First-principles data

CdHg2Zn2Se5 (R3m), on the lattice of CdHg2Zn2S5 by AM05 (remark: doubtful: the gap is so narrow that the bands may be crossed or inverted) → theoretical lowest direct bandgap 0.026 eV
AgC4N3 (Ima2) by HSE06+D3(BJ) → theoretical lowest direct bandgap 4.753 eV